largely disordered Sr3Nb on amorphous HfSiO4 with 7 O/nm² between them / r²SCAN with HSE06 band edges (remark: a learned potential made the glass; doubtful) / hole barrier 5.134 eV
Bi(0001) [R-3m] on top of MnTiO3(0001) [R-3] / r²SCAN+rVV10 / shortest distance across 2.95 Å / interface dipole -0.07 eV
La2TiO5(001) [Pnma]/ZnGeP2(110) [I-42d] / r²SCAN+rVV10 with HSE06 band edges / valence offset (film less substrate) -2.75 eV / conduction offset (film less substrate) 0.47 eV
amorphous La0.8Sc0.2O1.09N0.27 on GaN / dielectric-dependent PBE0 (remark: a learned potential made the glass) / calculated insulator gap 3.640 eV